tetragonal AlCu$_2$Ti (space group No. 99), (110) surface plane, 8.3-Å-thick slab by r²SCAN -> N(E) within ~0.2 eV of E$_F$ 0.821 states/eV per atom
HfNiGeSi (space group P21/m), (010) surface, 5.5 Å film by PBEsol -> N(E) within ~0.2 eV of E$_F$ 0.716 states/eV per atom